Computed values

Crystal  Symmetry  Case  observed  Method  Remark  Result
Na2Mg2SbAs  Pccm  2 + 2 superlattice  -  PET-MAD-S 1.6 (machine-learned potential)  -  volume 24.9 Å3/atom
MoVS2Se2  P3m1  -  -  PBE+D3(BJ)  -  enthalpy of formation -0.85 eV per atom
lithium gallium sulfide  P-3m1  -  -  DFT-PBEsol  -  enthalpy of formation -0.95 eV per atom
Ag2YInTe4  P222_1  2 + 2 superlattice  -  HSE06@PBE  -  calculated E_gap 1.60 eV
CdHgZnS3  P3m1  -  -  PBE+D3(BJ)  doubtful: it includes the strain energy of another functional's geometry  enthalpy of formation -0.58 eV per atom
MgZnS2  P3m1  -  -  DFT (LDA)  -  conduction-band effective mass 0.18 mₑ
InGaAl2P4  Pm  1 + 1 superlattice  -  DFT-PBEsol  doubtful  conduction-band effective mass 0.37 mₑ
MoWO6  R-3m  2 + 2 superlattice  -  DFT-PBE  -  crystal density 5.568 g/cc; average nearest-neighbor distance ⟨dNN⟩ 1.912 Å; cell parameter a 5.413 Å; unit-cell parameter c 26.50 Å; average nearest-neighbor distance around W (CN = 6) 1.917 Å; average nearest-neighbor distance around Mo (CN = 6) 1.910 Å
BiAlO3  R3m  -  -  DFT-PBEsol  -  directionally averaged hole effective mass (harmonic mean) 1.367 mₑ
Li2TaNbN2Cl2  P-6m2  3 + 3 superlattice  -  PW91  -  electronic density of states near the Fermi level (within about 0.4 eV) 0.408 states/eV per atom
InGaTe2  -  sheet  -  HSE06@PBE  doubtful  electron affinity χ 3.62 eV
CaLaBi  Cmm2  2 + 2 superlattice  -  DFT-PBEsol  -  crystal density 6.587 g/cc; average nearest-neighbor distance ⟨dNN⟩ 3.209 Å; cell parameter a 6.667 Å; cell parameter along the b axis 17.40 Å; unit-cell parameter c 6.745 Å; average nearest-neighbor distance around La (CN = 5) 3.327 Å
AgCu3Ni2AlSn  Pmm2  1 + 1 superlattice  -  DFT (LDA)  -  electronic density of states near the Fermi level (within about 0.4 eV) 0.473 states/eV per atom
La2Br3Cl3  P-6  1 + 1 superlattice  -  DFT-r2SCAN  -  volume 29.0 Å3/atom
VS2  -  sheet, two layers, turned 180°, S over S  -  PBE+D3(BJ)  -  electronic density of states near the Fermi level (within about 0.2 eV) 0.698 states/eV per atom; interlayer binding energy of the bilayer 0.397 J/m^2
Zn4TeSeS2  Cm  1 + 1 superlattice  -  SevenNet-l3i5 (machine-learned potential)  -  Debye characteristic temperature from elastic data 243.0 K
indium(II) selenide  -  sheet  -  PET-OMAD-S (machine-learned potential)  doubtful: it includes the strain energy of another functional's geometry  enthalpy of formation -0.47 eV per atom
lead(II) selenide  -  sheet, two layers, turned 180°, Pb over a hollow  -  rev-vdW-DF2  doubtful  electron affinity χ 5.90 eV
TaVC2  Imm2  -  -  DFT-PBEsol  -  enthalpy of formation -0.16 eV per atom
InGa2AlAs4  Pm  -  -  DFT-PBE  doubtful: the gap is so narrow that the bands may be inverted  conduction-band effective mass 0.03 mₑ
Sn2Ge2SSe2Te  Pm  2 + 2 superlattice  -  DFT (LDA)  doubtful: the gap is so narrow that the bands may be inverted  directionally averaged hole effective mass (harmonic mean) 0.235 mₑ
cobalt dichloride  -  sheet, two layers, turned 180°, Cl over a deeper Cl  -  DFT-r2SCAN  -  IP 6.72 eV
TiVMo  Imma  -  -  DFT-PBEsol  -  electronic density of states near the Fermi level (within about 0.4 eV) 0.987 states/eV per atom
SnSSe  -  sheet, two layers, turned 180°, Se over Se  -  rev-vdW-DF2  doubtful  IP 6.59 eV
A-type Y2O3  P-3m1  -  Y2O3 (Ia-3): band gap = 5.6 eV (approximate value)  DFT-PBEsol  -  calculated E_gap 4.12 eV
Pt2Ni2GeSi3  Pm  -  -  DFT-PBEsol  -  calculated E_gap 0.00 eV
ZrWGe2Si2  Amm2  -  -  PBE+SOC  -  electronic density of states near the Fermi level (within about 0.4 eV) 0.360 states/eV per atom
LaLuGeI2  -  sheet, two layers, parallel, I over I  -  PBE+D3(BJ)  doubtful  IP 4.36 eV
Sn4SSe3  Pm  -  -  rev-vdW-DF2  -  volume 26.6 Å3/atom
tin(IV) sulfide  -  sheet  -  DFT-r2SCAN  -  IP 7.06 eV
gallium(II) telluride  -  sheet, two layers, parallel, Te over a hollow  -  HSEsol  doubtful  electron affinity χ 3.81 eV
VCoCuAl  P4mm  -  -  DFT-PBE  -  crystal density 6.683 g/cc; average nearest-neighbor distance ⟨dNN⟩ 2.502 Å; cell parameter a 2.759 Å; unit-cell parameter c 6.540 Å; average nearest-neighbor distance around V (CN = 14) 2.726 Å